Computed values

[DFT (LDA)] Hf3Au5 (P4/mmm), (110) surface, 9.9 Å film: E_vac − EF = 4.39 eV